crystal, space group, method, lattice constant a [Å], lattice constant c [Å]
Sc2Te, "I4/mmm, tetragonal", r2SCAN meta-GGA, 4.109, 16.09